YRh3Sn2 (P6mm), neutral Rh-on-Sn antisite, 36-atom cell, from the pure elements / r²SCAN / defect formation energy 2.18 eV
HgI$_{2}$ (I4$_{1}$/amd, tetragonal), two-dimensional crystal, 1 monolayer / rVV10 / electron effective mass m* 0.40 m₀
Na$_{2}$CdSTe (P3m1, trigonal) / r2SCAN+rVV10 / calculated largest energy gap near the Fermi level 1.922 eV / calculated ε(lowest unoccupied) − ε(highest occupied) 1.922 eV
CdHgS2 (R-3m), (10-10) surface, 7.1 Å film / MACE-MPA-0 (machine-learned potential) / surface energy per unit area 0.10 J/m2
Fe4PtNi3 (P4/mmm) / PBEsol+DMFT / maximum long-time d-shell magnetic moment in the paramagnetic phase 2.358 μB / largest instantaneous d-shell magnetic moment 2.660 μB
cubic Fr₂AgGaF₆ (No. 225), Pb substituting for Ga, 1/4 substitution / r2SCAN+rVV10 (remark: doubtful: it includes the strain energy of another functional's geometry) / substitution energy E$_{sub}$ 3.07 eV
YAgSe$_{2}$ (P$\bar{4}$2$_{1}$m, tetragonal) / HSE06 / a-axis lattice constant 6.777 Å / lattice constant c 4.279 Å / crystal density 5.994 g/cc / mean nearest-neighbour distance 2.746 Å / shortest interatomic contact 2.710 Å; vs expt.: YAgSe2 (orthorhombic, AgErSe2 type, P212121): density 5.79 g/cm³ (X-ray density)
Ga3AlP2Sb2 (C2), Te substituting for P, 1 in 8 / GGA-PBEsol (remark: doubtful) / substitution energy E$_{sub}$ 1.02 eV
Ir$_{4}$Ni (R$\bar{3}$m, rhombohedral) / PBEsol+DMFT / maximum long-time d-shell magnetic moment in the paramagnetic phase 0.182 μB / largest instantaneous d-shell magnetic moment 1.059 μB / mass enhancement m*/m 1.186
Pb$_{4}$SnSe$_{5}$ (R$\bar{3}$m, rhombohedral), sulfur-on-selenium substitution ($\mathrm{S_{Se}}$) (site 2 of 3), doped with 20% sulfur / r²SCAN / calculated largest energy gap near the Fermi level 0.414 eV / calculated ε(lowest unoccupied) − ε(highest occupied) 0.414 eV
CaAu4Al8Si (P4mm), neutral Au-on-Al antisite (site 1 of 4), 28-atom cell / r²SCAN / electronic DOS in a window of about ±0.4 eV centered on the Fermi energy 0.270 states/eV per atom
Ti$_{3}$AlN$_{2}$ MAX phase / PBEsol+DMFT / maximum long-time d-shell magnetic moment in the paramagnetic phase 0.122 μB / largest instantaneous d-shell magnetic moment 1.536 μB
rhombohedral perovskite LaCuO$_{3}$, fluorine-on-oxygen substitution ($\mathrm{F_{O}}$), 1 of 24 replaced / r2SCAN+D3(BJ)-ATM (remark: doubtful) / substitution energy E$_{sub}$ -1.76 eV
Zr$_{4}$RhGa (I422, tetragonal), (1 0 0) slab, 9.9-Å-thick slab / r²SCAN / WF 3.32 eV
TiMo$_{3}$Te$_{8}$ (P$\bar{6}$m2, hexagonal) / LDA / electronic DOS in a window of about ±0.4 eV centered on the Fermi energy 0.294 states/eV per atom
GdPt$_{2}$Si$_{2}$ (P4/nmm, tetragonal), (1 0 0) slab, 8.3-Å-thick slab / HSEsol / electronic DOS in a window of about ±0.2 eV centered on the Fermi energy 0.212 states/eV per atom / degree of spin polarisation around E$_{F}$ 16.48 % / maximum local spin moment 7.111 μB